DFT results

Calculations on the vacancy–vacancy complex (V(Si)–V(Si)) in diamond cubic silicon (charge -1, spin 1/2, about Cs symmetry, nucleus: Si with 3 Si at 2.36 to 2.40 Å, 3.58 Å from the atom with the most spin, mean of 2 alike) with HSE (remark: the ground state is unsure; may not be the lowest state of this charge; may be spin-contaminated; not the lowest state that a search found) yield a spin-up minus spin-down electron count in the atom's Voronoi cell of 0.237 electrons, a PAW-sphere s spin population of the atom of 0.043 electrons, an atomic p spin population ρ_p (PAW sphere) of 0.064 electrons and an integrated d spin density inside the atomic PAW sphere of 0.002 electrons.